crystal  system  functional  remark  result
missing O atom near the interface of an Al2SiO5 film on GaN(0001)  1.1 Å into the amorphous Al2SiO5 from interface 2, the N face, (000-1), of GaN against Al2SiO5, total charge 0, reaction: among the atoms of the O vacancy + H2, a step that breaks Al-Si and H-H and forms Al-H, Al-H, Al-H, O-Si and Si-H  HISS  one path at one site in one model; not checked against measurements  formation energy of the initial state from the neutral site and gas-phase H2 0.16 eV; final-state energy on the reaction path, measured from the unreacted neutral site and isolated H2 -0.09 eV
intact Si-N bond near the Si3N4/Si interface on the (001) face  1.7 Å into the amorphous Si3N4 from interface 2, total charge 0, reaction: among the atoms of Si-N + H2, a step that breaks H-H and forms Si-H and N-H  r²SCAN+rVV10  one path at one site in one model; not checked against measurements  formation energy of the initial state from the neutral site and gas-phase H2 0.68 eV; final-state energy on the reaction path, measured from the unreacted neutral site and isolated H2 1.97 eV
regular Al-O bond near the interface of amorphous Al2O3 on monolayer WSe2  1.8 Å into the amorphous Al2O3 from interface 1, total charge 0, reaction: among the atoms of Al-O + H2, a step that breaks Al-O and H-H and forms Al-H, Al-O and O-H  r²SCAN+rVV10  one path at one site in one model; not checked against measurements  formation energy of the initial state from the neutral site and gas-phase H2 0.62 eV; final-state energy on the reaction path, measured from the unreacted neutral site and isolated H2 1.10 eV
intact Si–O bond close to the interface between amorphous HfO2 and the amorphous SiO2 beneath it (model 2)  0.7 Å into the amorphous SiO2 from interface 1, total charge 0, reaction: Si-O + H2 → Si-H + H-O  HSE  one path at one site in one model; not checked against measurements  formation energy of the initial state from the neutral site and gas-phase H2 -0.01 eV; ΔETS vs. neutral site + H2(g) 2.68 eV; final-state energy on the reaction path, measured from the unreacted neutral site and isolated H2 1.99 eV